Calculated properties

GW (G₀W₀@r2SCAN) predicts that SrMg2Bi2 (#164) has a calculated band gap of 1.50 eV. DFT-HSE06 gives Sr2InGeSe5 (#36) a calculated band gap of 0.00 eV. DFT-HSE06 gives FeTeCl7 (#1) a calculated band gap of 3.29 eV. DFT-HSE06 predicts that C12H12Br4CuN2 (P-1) has a calculated band gap of 2.82 eV. DFT-HSE06 gives DyZn3P3 (P63/mmc) (remark: 4f levels left out) a calculated band gap of 0.76 eV. DFT-HSE06 predicts that Rb3AgS2 (R-3c) has a calculated band gap of 3.18 eV. DFT-HSE06 gives Y3O2F5 (#62) a calculated band gap of 7.54 eV. DFT-r2SCAN predicts that Cu6AgGa6 (#71) has a calculated band gap of 0.00 eV.